First-principles data

hexagonal BN, (Mg_{B}–Si_{B}) defect complex, at the measured lattice, charge +1, spin 1/2, about C1 symmetry, nucleus: B with 3 N at 1.43 to 1.44 Å, 1.43 Å from the atom with the most spin / r2SCAN on HSE06 geometries / nuclear quadrupole coupling constant of ¹¹B: 3.76 MHz / integrated spin magnetization in the atom's Voronoi volume: -0.003 electrons
4H-SiC, (B_{C}–Be_{Si}) defect complex, 4H polytype, charge -2, spin 1/2, on the hexagonal site of Si and the quasi-cubic site of C, about Cs symmetry, nucleus: B with 3 Si at 1.91 Å and 1 Be at 2.12 Å, part of the defect and with the most spin / r2SCAN on HSE06 geometries / nuclear quadrupole coupling constant of ¹¹B: 2.11 MHz / integrated spin magnetization in the atom's Voronoi volume: 0.494 electrons